Compound & System & Theory & Remark & Result \\
\hline
single Nb atom on free-standing graphene with a mono-H-terminated divacancy (4 rim atoms, one H each) & - & RPBE on r²SCAN+rVV10 geometries & the same calculation in r2SCAN+rVV10 missed its lab check & E$_{TS}$ (through-sheet penetration, free atom = 0) -1.50 eV; energy at the through-sheet saddle point with respect to an adatom on the defect-free sheet -0.77 eV \\
(0001)-oriented β-Si$_3$N$_4$ with 6.0 NH$_2$ and 6.0 NH surface species per nm² & band of the umbrella of SiH3 bonded to N (mixed with the antisymmetric deformation of SiH3 bonded to N; one mode per cell) at the reacting site after the step N-H* + SiH3(NiPr2) → N-SiH3* + HNiPr2, slab model with a cell area of 1.5 nm² & r²SCAN+rVV10 & the product may have lower forms & share of the assigned vibration in the band 64 % \\
PCl$_3$ on a (2×2)-O overlayer at hcp hollows on Ru(0001), θ_O = 1/4 ML & 0.99 intact molecules per nm² & vdW-DF2 & not checked against measurements; at best metastable, as a reacted form is lower in r2SCAN+rVV10 & adsorption energy E$_{ads}$ (negative = exothermic) -1.11 eV \\
diffusion of the O vacancy along the Σ13 (510)[001] symmetric tilt grain boundary in rock-salt MgO & charge 0 & r²SCAN & not checked against measurements; not relaxed in its magnetic state & barrier height for diffusive migration along [001] 3.22 eV; barrier height for diffusive migration along [1-50] 3.69 eV; lowest-direction migration energy relative to bulk -1.45 eV; migration barrier in the easiest direction minus the bulk's, plus the segregation energy -2.20 eV \\